Calculated properties

Compound, Symmetry, Method, Result
LaPt3AuB, No. 191, r2SCAN, shortest Pt–B bond length 2.20 Å; shortest Pt–Au bond length 2.84 Å; shortest La–Pt bond length 3.16 Å; shortest La–Au bond length 3.21 Å
Li2AgBiCl6, No. 146, r2SCAN shifted to the HSE06 gap with spin–orbit coupling, static index of refraction (electronic only) 1.99; electronic part of the relative permittivity (εel) 3.94; index of refraction at 589 nm 2.07; long-wavelength birefringence 0.027; birefringence at a wavelength of 589 nm 0.030; Abbe's number 15
AcSc(BO3)2, No. 148, HSE06, "theoretical smallest direct band-gap energy Eg,dir 6.82 eV; theoretical Eg^SOC 6.80 eV; theoretical direct band gap with SOC 6.80 eV"
NaEuCr2O8, No. 119, r2SCAN, elastic shear modulus 28.7 GPa; modulus of elasticity in tension 75.9 GPa; transverse contraction ratio 0.32; D_calc 4.13 g/cm³; bulk modulus −V(∂P/∂V) 69.9 GPa; elastic anisotropy (universal index) 4.5
CaMg2MoN4, No. 31, r2SCAN shifted to the HSE06 gap, na(589 nm) 2.39; b-axis refractive index at 589 nm 2.37; refractive index at 589 nm for light polarized along c 2.38
C4H24B2MgN4, No. 18, r2SCAN+rVV10, shortest N–H bond length 1.02 Å; shortest H–C bond length 1.09 Å; shortest H–B bond length 1.21 Å; shortest H–Mg bond length 2.02 Å
MnCl2·2H2O, C2/m, r2SCAN+U+rVV10, O quadrupolar coupling magnitude 9.78 MHz; highest nuclear quadrupole resonance frequency of oxygen 2.76 MHz; electric field gradient Vzz at H 3.79 ×10²¹ V/m²; hydrogen electric field gradient (EFG) asymmetry parameter 0.14; H quadrupolar coupling magnitude 0.262 MHz; highest nuclear quadrupole resonance frequency of hydrogen 0.206 MHz
Li2CoCl4, No. 10, r2SCAN+U, cobalt 3d occupation number per atom 7.2; centre of gravity of the occupied Co 3d states with respect to the top of the valence band -2.79 eV; chlorine 3p occupation number per atom 5.7; centre of gravity of the occupied Cl 3p states with respect to the top of the valence band -1.96 eV
scandium niobate, No. 30, r2SCAN, mean Sc Bader volume 8.5 Å^3; mean Nb Bader volume 9.1 Å^3; mean O Bader volume 13.1 Å^3
Nb2RhIr9, No. 123, r2SCAN, real part ε1 of the complex permittivity for 633 nm light -0.40; absorptive part ε2 of the complex permittivity for 633 nm light 44
L10 PdZn, -, r2SCAN, density of states at the Fermi energy 0.29 per eV per atom
Ni3Zn2Sb, P-3m1, r2SCAN, real part ε1 of the complex permittivity for 633 nm light 1.1; absorptive part ε2 of the complex permittivity for 633 nm light 15
Ti4VAu3, No. 123, r2SCAN, volume per atom 16.6 Å3/atom
La2SbP, No. 123, r2SCAN+rVV10, density of states at the Fermi energy 0.038 per eV per atom
Rb2NbI6, C2/m, r2SCAN+rVV10, "electron effective mass for density of states calculations 5.4 m_0; conduction-band effective DOS at 300 K 3.1e+20 cm⁻³; energy offset of the next same-spin conduction band 0.00 eV; effective mass of a hole (m*h) 4.1 m_0; m*_DOS,h 5.3 m_0; effective density of states in the valence band at 300 K 3.1e+20 cm⁻³"
C6H6F4N2O3, No. 4, r2SCAN+rVV10, "electron effective mass for density of states calculations 5.0 m_0; conduction-band effective DOS at 300 K 2.8e+20 cm⁻³; splitting between the lowest and second-lowest conduction bands 0.15 eV; effective mass of a hole (m*h) 3.8 m_0; m*_DOS,h 6.5 m_0; effective density of states in the valence band at 300 K 4.2e+20 cm⁻³"
La4InGe2, No. 122, r2SCAN, "mean ε2 over 800–2500 nm (interband only, no Drude term) 30"
Fe3Zn4, No. 176, r2SCAN, electric field gradient Vzz at Fe -2.69 ×10²¹ V/m²; iron electric field gradient (EFG) asymmetry parameter 0.51
NaTlTeBr6, P-31c, r2SCAN+rVV10, average Bader charge of Na 0.87 e; average Bader charge of Tl 0.72 e; average Bader charge of Te 1.44 e; average Bader charge of Br -0.51 e
Al2SnTe, No. 122, r2SCAN+rVV10, hole effective mass in the ab plane 0.47 m_0; c-axis hole effective mass 0.54 m_0
CuMnP2Se6, No. 5, r2SCAN+rVV10, density of states at the Fermi energy 0.33 per eV per atom
Zr8C4ON3, No. 166, r2SCAN, unscreened Drude plasma frequency ħω_p 5.28 eV; lowest principal unscreened plasma frequency 4.68 eV; lowest-energy plasmon 16.16 eV; plasmonic figure of merit −ε′/ε″ at 633 nm 1.2; solar absorptance of an opaque sample 39 %; T_vis of a 10 nm film 68 %
Li3FeF6, Pna21, HSE06, "theoretical smallest direct band-gap energy Eg,dir 6.15 eV"
arsenic trifluoride, No. 33, r2SCAN+rVV10, band gap pressure coefficient -97.0 meV/GPa; theoretical volumetric deformation potential of the energy gap 1.49 eV; theoretical V(∂Eg^dir/∂V) 1.17 eV; bulk modulus −V(∂P/∂V) 15.4 GPa